Calculated properties

- V_O + 2H defect close to the orthorhombic HfO2(100)/amorphous SiO2 interface, 0.3 Å into the orthorhombic HfO2 from interface 1: HSE06 (remark: one site in one model; the passivant doesn't stay bonded at the defect; includes a wider rearrangement of the stack; its depth differs with its charge; this method missed its lab check) transition level above valence band of orthorhombic HfO2 (+4/+2) 2.98 eV